Simulation summary

Q: What does rev-vdW-DF2 give for surface-bound SiH3CH3 on (210)-oriented TiSi (silicon termination, axial lengths b < c < a) (remark: this method missed its lab check on binding energies)?
A: The harmonic free energy of adsorption at 10 Pa (200 °C) is 0.06 eV, the harmonic free energy of adsorption at 10 Pa (300 °C) is 0.31 eV and the harmonic free energy of adsorption at 10 Pa (400 °C) is 0.56 eV.

Q: What does rev-vdW-DF2 give for Al(CH3)F2 adsorbed on the W (110) facet (remark: this method missed its lab check on binding energies; some starts fell apart, so it may be short-lived)?
A: The harmonic free energy of adsorption at 10 Pa (200 °C) is -0.53 eV, the harmonic free energy of adsorption at 10 Pa (300 °C) is -0.27 eV and the harmonic free energy of adsorption at 10 Pa (400 °C) is -0.01 eV.

Q: What does rev-vdW-DF2 give for CH3C(CH3)NH adsorbed on the Si-terminated Mo3Si(110) surface (remark: this method missed its lab check on binding energies)?
A: The harmonic free energy of adsorption at 10 Pa (200 °C) is 0.05 eV, the harmonic free energy of adsorption at 10 Pa (300 °C) is 0.34 eV and the harmonic free energy of adsorption at 10 Pa (400 °C) is 0.63 eV.

Q: What does optB88-vdW//rev-vdW-DF2 give for cod adsorbed on Pt(111) (cod: 1,5-cyclooctadiene) (remark: the same calculation in rev-vdW-DF2 missed its lab check on binding energies)?
A: The harmonic free energy of adsorption at 10 Pa (200 °C) is -0.66 eV, the harmonic free energy of adsorption at 10 Pa (300 °C) is -0.35 eV and the harmonic free energy of adsorption at 10 Pa (400 °C) is -0.04 eV.

Task: estimate the rev-vdW-DF2 result for H2O* on Si-terminated t-MoSi2(112) (remark: this method missed its lab check on binding energies).
Answer: harmonic free energy of adsorption at 10 Pa (200 °C) 0.64 eV, harmonic free energy of adsorption at 10 Pa (300 °C) 0.85 eV and harmonic free energy of adsorption at 10 Pa (400 °C) 1.06 eV

Q: What does optB88-vdW//rev-vdW-DF2 give for SiF3CH3 adsorbed on Si-terminated CoSi2(111) (remark: the same calculation in rev-vdW-DF2 missed its lab check on binding energies)?
A: The harmonic free energy of adsorption at 10 Pa (200 °C) is 0.77 eV, the harmonic free energy of adsorption at 10 Pa (300 °C) is 0.99 eV and the harmonic free energy of adsorption at 10 Pa (400 °C) is 1.21 eV.

Q: What does r2SCAN+rVV10//rev-vdW-DF2 give for cyclo[CH2CH2CH2CHCH] adsorbed on Si-terminated Mo5Si3(110) (remark: the same calculation in rev-vdW-DF2 missed its lab check on binding energies)?
A: The harmonic free energy of adsorption at 10 Pa (200 °C) is -0.30 eV, the harmonic free energy of adsorption at 10 Pa (300 °C) is -0.02 eV and the harmonic free energy of adsorption at 10 Pa (400 °C) is 0.27 eV.

Q: What does rev-vdW-DF2 give for Si2Cl6 adsorbed on Si-terminated C49-TiSi2(021) (axes a < c < b) (remark: this method missed its lab check on binding energies)?
A: The harmonic free energy of adsorption at 10 Pa (200 °C) is 0.84 eV, the harmonic free energy of adsorption at 10 Pa (300 °C) is 1.10 eV and the harmonic free energy of adsorption at 10 Pa (400 °C) is 1.35 eV.

Task: estimate the r2SCAN+rVV10//rev-vdW-DF2 result for NHCHCHNH/NiAl(110) with mixed Al/Ni termination (remark: the same calculation in rev-vdW-DF2 missed its lab check on binding energies).
Answer: harmonic free energy of adsorption at 10 Pa (200 °C) -1.14 eV, harmonic free energy of adsorption at 10 Pa (300 °C) -0.84 eV and harmonic free energy of adsorption at 10 Pa (400 °C) -0.54 eV

Q: What does rev-vdW-DF2 give for BH2OCH(CH2N(CH3)2)(CH3) on a (111)-oriented Ni surface (remark: this method missed its lab check on binding energies)?
A: The harmonic free energy of adsorption at 10 Pa (200 °C) is -0.45 eV, the harmonic free energy of adsorption at 10 Pa (300 °C) is -0.17 eV and the harmonic free energy of adsorption at 10 Pa (400 °C) is 0.11 eV.

Task: estimate the r2SCAN+rVV10//rev-vdW-DF2 result for CH3CH(CH3)NCCH2/NiSi(111) with mixed Ni/Si termination (remark: the same calculation in rev-vdW-DF2 missed its lab check on binding energies).
Answer: harmonic free energy of adsorption at 10 Pa (200 °C) -1.45 eV, harmonic free energy of adsorption at 10 Pa (300 °C) -1.14 eV and harmonic free energy of adsorption at 10 Pa (400 °C) -0.83 eV

Q: What does r2SCAN+rVV10//rev-vdW-DF2 give for CH3NCH2 adsorbed on the Ir (111) facet (remark: the same calculation in rev-vdW-DF2 missed its lab check on binding energies)?
A: The harmonic free energy of adsorption at 10 Pa (200 °C) is -0.85 eV, the harmonic free energy of adsorption at 10 Pa (300 °C) is -0.56 eV and the harmonic free energy of adsorption at 10 Pa (400 °C) is -0.28 eV.

Q: What does r2SCAN+rVV10//rev-vdW-DF2 give for MoOI adsorbed on the Mo (111) facet (remark: the same calculation in rev-vdW-DF2 missed its lab check on binding energies)?
A: The harmonic free energy of adsorption at 10 Pa (200 °C) is -5.96 eV, the harmonic free energy of adsorption at 10 Pa (300 °C) is -5.67 eV and the harmonic free energy of adsorption at 10 Pa (400 °C) is -5.37 eV.

Task: estimate the optB88-vdW//rev-vdW-DF2 result for SiH3I adsorbed on Si/Ti-terminated Ti5Si3(0001) (remark: the same calculation in rev-vdW-DF2 missed its lab check on binding energies; the program warned about an electronic state; an adsorbate has partly split).
Answer: harmonic free energy of adsorption at 10 Pa (200 °C) -1.52 eV, harmonic free energy of adsorption at 10 Pa (300 °C) -1.26 eV and harmonic free energy of adsorption at 10 Pa (400 °C) -1.00 eV

Task: estimate the r2SCAN+rVV10//rev-vdW-DF2 result for adsorbed C2H6 on ε-TaN(10-11) (N termination) (remark: the same calculation in rev-vdW-DF2 missed its lab check on binding energies).
Answer: harmonic free energy of adsorption at 10 Pa (200 °C) 0.40 eV, harmonic free energy of adsorption at 10 Pa (300 °C) 0.62 eV and harmonic free energy of adsorption at 10 Pa (400 °C) 0.83 eV

Task: estimate the optB88-vdW//rev-vdW-DF2 result for CH2CCH2 adsorbed on the Ru (0001) facet (remark: the same calculation in rev-vdW-DF2 missed its lab check on binding energies).
Answer: harmonic free energy of adsorption at 10 Pa (200 °C) -1.14 eV, harmonic free energy of adsorption at 10 Pa (300 °C) -0.87 eV and harmonic free energy of adsorption at 10 Pa (400 °C) -0.61 eV